Computed values

At the transition-state theory on r2SCAN+rVV10 with RPBE's prefactor level, a vanadium adatom on nickel (100) (remark: this method missed its lab check on barriers; functionals disagree on its spin; the prefactor is assumed, and may be tenfold off) shows an exchange rate per path with a surface atom at 25 °C of 1.6e-07 s⁻¹, an exchange rate per path with a surface atom at 100 °C of 0.0013 s⁻¹, an exchange rate per path with a surface atom at 250 °C of 34 s⁻¹ and an exchange rate per path with a surface atom at 400 °C of 9700 s⁻¹.